{"formula": "GaAs", "case": "Ti at an interstitial site (Tiᵢ), charge +2, spin 1, about C3v symmetry, nucleus: As with 4 Ga at 2.38 to 2.47 Å, 5.05 Å from the atom with the most spin, mean of 3 alike", "xc": "PBEsol on HSE06 geometries", "remark": "the isotropic part lacks core polarization; in a test radical the isotropic part was over 25% off the all-electron value", "isotropic hyperfine coupling to arsenic-75 [MHz]": 13.3, "⁷⁵As anisotropic hyperfine constant b (A∥ = a + 2b) [MHz]": -0.31}